DFT-PBEsol run on Ni3Ti-type TiPt₃, Ag replacing Pt (site 2 of 2), 1/24 substitution finished: lattice parameter a = 5.523 angstrom, unit-cell edge length c = 9.017 angstrom, mean distance between the dopant and its 12 nearest neighbours = 2.778 angstrom, relative change in volume per atom = 0.329 %
r2SCAN+D4 run on monoclinic InAl₂P₃ in Cc, monoclinic, (010) surface plane, 11.9-Å-thick slab finished: valence band maximum below the vacuum level = 5.75 eV
DFT-r2SCAN run on Li2ClBr in I-42d, S substituting for Cl, 1 in 8 finished: lattice parameter a = 5.583 angstrom, unit-cell edge length c = 11.55 angstrom, mean distance between the dopant and its 4 nearest neighbours = 2.445 angstrom, relative change in volume per atom = 0.416 %
optPBE-vdW run on orthorhombic Co₂PtNi₃ in Amm2, orthorhombic, (010) surface plane, 5.1-Å-thick slab finished: magnetization M = 1.04 Bohr magnetons per atom